DFT results

| Formula | Space group | Theory | Result |
|---|---|---|---|
| phosphorus oxynitride (PON) | C2, #5 | r2SCAN+rVV10 | volume 15 Å^3/atom |
| MnO₇S₂ | C2, #5 | HSE06 hybrid DFT | computed band gap 6.2 eV |